Computed values

HSE06 on r2SCAN geometries predicts that an O atom (bonded to 4 In; 2.65 Å from the defect) at an O vacancy holding two H (charge +2; as one H on metal and a hydroxyl; the missing O was bonded to 1 In and 3 Zn; nearest metals In at 2.0 Å, Zn at 2.1 Å, Zn at 2.3 Å, Zn at 2.8 Å and Zn at 3.1 Å) in amorphous multicomponent oxide with In, Ga and Zn cations in a mole ratio of 3:1:1 (remark: such values missed their lab check; a learned potential made the glass) has a ¹⁷O quadrupolar coupling constant C_Q of 3.67 MHz. PBE0-D3(BJ)//ωB97X-D3(BJ) predicts that gaseous Ru(OH) (name: hydroxoruthenium) (remark: not checked against measurements; a ground state's spin is unsure; not a one-electron transition, so may not be a spectrum's first strong band) has a first VDE of the corresponding monoanion of 0.98 eV. HSE06 hybrid DFT predicts that vacant O site near the boundary between non-crystalline Al2O3 and non-crystalline SiO2 (2.6 Å into the amorphous Al2O3 from interface 1, at a site bonded to 3 Al) (remark: one site in one model; a nearby site is lower; a lower state of another sort isn't counted; not converged with the cell's size; a lower structure may be missing; this method missed its lab check) has a vertical trap level ET − EV(a-Al2O3) for charge +2 → +1 of 4.30 eV, an E(q = +1, geometry of q = +2) − E(q = +1, relaxed geometry) of 1.47 eV, a vertical trap level ET − EV(a-Al2O3) for charge +1 → +2 of 1.54 eV, an E(q = +2, geometry of q = +1) − E(q = +2, relaxed geometry) of 1.30 eV and a configuration-coordinate difference ΔQ between the +2 and +1 charge states of 2.9 amu^½ Å. LAK on r2SCAN geometries predicts that an O atom (bonded to 3 Ga; 3.01 Å from the defect) at interstitial H (charge -1; as a hydroxyl; nearest metals Ga at 2.5 Å, Ga at 2.6 Å, Ga at 2.6 Å, Ga at 2.7 Å and Ga at 3.0 Å) in am-Ga2O3 (remark: such values missed their lab check; a learned potential made the glass; metals trap two of the electrons, and in HSE06 such forms are almost never as stable as charge +1) has a ¹⁷O quadrupolar coupling constant C_Q of 6.59 MHz. r2SCAN meta-GGA predicts that Si dangling bond (two Si and one O back bonds) near the interface of HfO2 on Si(001) with a SiO2 interlayer (0.6 Å into the Si from interface 1, the upper (001) face of Si against SiO2, total charge 0, reaction: Si-H + NH3 → Si-NH2 + H2) (remark: one path at one site in one model; an end point may not be fully relaxed; not checked against measurements) has an Ea (forward) of 1.40 eV, an Ea,rev of 1.46 eV and an energy difference between final and initial states, E_f − Ei of -0.06 eV. rev-vdW-DF2 on r2SCAN+rVV10 geometries gives one Bi atom on a perfect, vacancy-free 1T-PtSe2 ML sheet (freestanding) (remark: not checked against measurements) a through-plane migration barrier across the sheet from the landing site of 2.42 eV. DD-PBE0 on HSE06 geometries gives the point defect La_Al in alpha-aluminium oxide in R-3c (charge +1, spin 1/2, about C1 symmetry, nucleus: O with 4 Al at 1.86 to 1.98 Å, 2.59 Å from the atom with the most spin) an a_iso(¹⁷O) of -3.25 MHz, an anisotropic part b of the ¹⁷O hyperfine interaction (A∥ = a_iso + 2b) of -3.95 MHz, a ¹⁷O quadrupolar coupling constant CQ of 2.24 MHz and an atomic spin population (Voronoi partitioning) of 0.020 electrons. CCSD(T)//ωB97X-D3(BJ) predicts that the gas-phase dissociative electron attachment e⁻ + BMeF2 → BMeF + F⁻ (remark: not checked against measurements) has a thermodynamic threshold energy at 0 K of 4.06 eV.